First-principles data

| Crystal | Symmetry | Functional | Mean Bader basin volume (Ti) [Å³] | Mean Bader basin volume (Ga) [Å³] | Mean Bader basin volume (Si) [Å³] | Mean Bader basin volume (N) [Å³] |
|---|---|---|---|---|---|---|
| Ti₄GaSiN₂ | No. 187 | r2SCAN | 9.4 | 20.7 | 19.8 | 11.2 |